monoclinic Y<sub>3</sub>RuGa<sub>3</sub> [#12], neutral Ga vacancy, Ga-rich / r2SCAN / ΔE<sub>f</sub> 2.3 eV
triclinic ordered TiGe<sub>0.125</sub>Si<sub>0.875</sub> [#2] / OFR2 / heat of formation -0.7 eV atom⁻¹
hexagonal MoN<sub>2</sub> [#187] / an optimally tuned hybrid with spin-orbit coupling / theoretical energy band gap 1.2 eV
orthorhombic Sr<sub>3</sub>Pd<sub>3</sub>In [#63] / r2SCAN / bulk modulus B 49 GPa
trigonal TaCo<sub>3</sub>Ga<sub>2</sub> [#164] / r2SCAN / net spin moment 0.3 μB per atom
hexagonal HfFe<sub>3</sub> [#194], dilute limit of Cu doping / r2SCAN / enthalpy of solution of Cu 0.25 eV / enthalpy of solution of Cu at saturation 0.25 eV / change in crystal volume on incorporating a single copper impurity 0.7 Å^3 / change in heat of solution ΔH<sub>sol</sub> on going from the elemental reference to saturation 0.00 eV
cubic ZnBe<sub>3</sub>Se<sub>4</sub> [#215], Si on the Se site / r2SCAN, against HSE06's band edges / donor ionization energy 2.75 eV
InSbSe3 [Cmc21] / rev-vdW-DF2 / volume 27 Å3/atom